(2×2) phase of fcc-site O on Ir(111) at 1/4 ML coverage, surface Ir atom (bonded to 9 Ir, and to N of the adsorbate; 1.1 Å below the adsorbate-free surface's top heavy atom) beside intact adsorbed HNEtMe, coverage 0.98 per nm²
functional: r²SCAN ΔSCF on r²SCAN+rVV10 geometries
remark: its lab check passed, but had no case like this
binding energy of the Ir 4f7/2 photoemission line (zero at the Fermi level, calibrated using one measured line): 60.48 eV
Ir 4f7/2 binding energy shift relative to the substrate peak: -0.33 eV
Ir 4f7/2 CLS in the initial-state approximation, relative to the substrate peak: -0.44 eV
final-state term of ΔEB(Ir 4f7/2) relative to the substrate peak: 0.11 eV